Calculations on TaRuPd₄ [F4̄3m] with LDA yield a magnetic moment of 0.09 μB/atom.
With HSE06, we obtain for MnMoP₂ [P6₃/mmc] a magnetic moment of 1.24 μB/atom.
Calculations on Ni₅Ge [C2/m] ((100) in-plane biaxial strain of +1%) with PBEsol yield a magnetic moment of 0.09 μB/atom.
With LDA, we obtain for Fe₃GaAl₂ [P4/mmm] (remark: doubtful) a magnetic moment of 0.32 μB/atom.
Calculations on VPd5Te [P4/mmm] (+1.5% uniaxial strain along [001]) with PBEsol yield a magnetic moment of 0.00 μB/atom.
Calculations on PrRhSi [P4/nmm] (cell parameters taken from PrCoSi) with HISS yield a magnetic moment of 0.76 μB/atom.
Calculations on V₄CrFe₃ [P4/mmm] with PBEsol yield a magnetic moment of 0.17 μB/atom.
With PBEsol, we obtain for Ni₉ZnBi₂ [P4/mmm] (cell parameters taken from Ni₉ZnSb₂) a magnetic moment of 0.04 μB/atom.
With AM05, we obtain for VF3 [Pm-3m] (spins parallel) a magnetic moment of 0.50 μB/atom.
With MVS, we obtain for Ta₂CrPd₉ [P4/mmm] a magnetic moment of 0.36 μB/atom.
With HSE06, we obtain for MoIn2SbO8 [Cmmm] a magnetic moment of 0.08 μB/atom.
Calculations on strontium nickel tungstate [I4/m] with LDA yield a magnetic moment of 0.20 μB/atom.